[PBEsol] NiSi (space group Pnma, no. 62), randomly located silicon vacancy defects (V_Si), 6.2 defects per 100 lattice sites, i.e. 12% of the Si sublattice (remark: many defects may have changed form on relaxing; a cell changed shape, which a film might not allow): typical nearest-neighbor distance d(Si–Si) = 2.56 angstrom, typical nearest-neighbor distance from Si to Ni = 2.25 angstrom, typical nearest-neighbor distance d(Ni–Ni) = 2.61 angstrom
[PBEsol] amorphous-phase Ni3Si, quenched from the melt (remark: one sample is partly crystalline; a learned potential made the glass): typical dNN(Si–Si) = 2.90 angstrom, typical nearest-neighbour distance from Si to Ni = 2.23 angstrom, typical dNN(Ni–Ni) = 2.39 angstrom
[PBEsol] HfN (space group Fm-3m, no. 225), randomly distributed substitutional Si on Hf sites, 5.8 defects per 100 lattice sites, i.e. 12% of the Hf sublattice: typical nearest-neighbor distance d(Si–Si) = 2.97 angstrom, typical nearest-neighbor distance from Si to Hf = 2.96 angstrom, typical nearest-neighbor distance from Si to N = 1.83 angstrom, typical nearest-neighbor distance d(Hf–Hf) = 3.11 angstrom, typical nearest-neighbor distance from Hf to N = 2.21 angstrom, typical nearest-neighbor distance d(N–N) = 2.97 angstrom
[PBEsol] Ni2Si (space group Pnma, no. 62), site-exchange disorder, long-range order parameter S = 0.51, with 1 fully ordered and 0 fully disordered (remark: the lattice partly rebuilt itself on relaxing; a cell changed shape, which a film might not allow): typical nearest-neighbor distance d(Si–Si) = 2.56 angstrom, typical nearest-neighbor distance from Si to Ni = 2.30 angstrom, typical nearest-neighbor distance d(Ni–Ni) = 2.43 angstrom